When the arsenic vacancy (V_As) close to the interface of indium-terminated InAs(001) with HfO2 (8.1 Å deep in InAs, measured from interface 1 (upper cation-terminated (001) face of InAs against HfO2), 4 In neighbours) is calculated with HSE06 (remark: one site in one model; one charge is only metastable; includes a wider rearrangement of the stack; not converged with the cell's size; this method missed its lab check), the thermodynamic charge-state transition energy (-1/-3) from the valence band top of InAs is 1.09 eV, the (-1/-3) charge transition level below the CBM of InAs is -0.84 eV, the E_t − E_v (-1/-3), a-HfO2 is 3.65 eV, the conduction band minimum of amorphous HfO2 minus the (-1/-3) charge transition level is 1.91 eV, the thermodynamic charge-state transition energy (-2/-3) from the valence band top of InAs is 1.00 eV and the (-2/-3) charge transition level below the CBM of InAs is -0.75 eV.